| compound | space group | functional | remark | bulk over shear modulus | longitudinal sound speed [km/s] | transverse sound speed [km/s] | mean sound speed [km/s] | Debye temperature [K] | minimum lattice thermal conductivity [W/(m K)] |
|---|---|---|---|---|---|---|---|---|---|
| NiRh8 | I4/mmm | r²SCAN | metallic, and in good metals electrons carry most of the heat | 1.86 | 6.20 | 3.47 | 3.86 | 484 | 1.3 |
| YInSe2 | R3m | r2SCAN+rVV10 | - | 2.00 | 3.60 | 1.97 | 2.20 | 215 | 0.45 |